DFT results

When CrVB2 (Amm2) (under 5 GPa pressure) is calculated with r²SCAN, the density of electronic states g(E) within roughly 0.2 eV on either side of the Fermi level is 0.510 states/eV per atom and the average band velocity magnitude at EF is 3.728 10⁵ m/s.
We ran LAK on AuZr7 (P4/mmm) (in the Nb7Au lattice) and found that its density of electronic states g(E) within roughly 0.2 eV on either side of the Fermi level is 0.805 states/eV per atom.